Computed values

| Formula | Space group | System | Theory | Result |
|---|---|---|---|---|
| MnCr2SiSe6 | R3 | +1% biaxial strain in the (0001) plane | PBEsol | volume per atom 19 A^3/atom |
| ReTa₈ | I4/mmm | - | PET-OMat-S (machine-learned potential) | softest optical mode frequency at q = 0 (negative if unstable) 75.53 cm-1 |